compound  symmetry  functional  maximum phonon wavenumber [cm^-1]  frequency of the highest longitudinal optical (LO) mode at the Γ point [cm^-1]  average phonon frequency [cm^-1]  ΘD from the first moment of the phonon DOS [K]  largest phonon band gap [cm^-1]  zero-point vibrational energy [meV atom⁻¹]
MnP2O6  C2/c  r²SCAN+U  1350  1328  516  990  98  96.0
NaSn2Cl5  Pnnm  r²SCAN+rVV10  282  282  131  250  0  24.3